First-principles data

* lithium indium oxide (space group P4/nmm), +1.5% biaxial strain in the (001) plane: GW (G0W0@PBEsol) calculated smallest valence-to-conduction band gap at the same k-point 2.697 eV
* RuV3O8 (space group Cmmm), -1.5% uniaxial strain along [001], other dimensions held: GGA-PBE (remark: doubtful) density of states N(E) averaged over approximately E_F ± 0.4 eV 0.535 states/eV per atom, DOS spin polarization near E_F 40.14 %, maximum spin magnetic moment on a single atom 0.544 μ_B, strain energy E_s 2.442 meV/atom, σ (uniaxial, tension positive) -4.856 GPa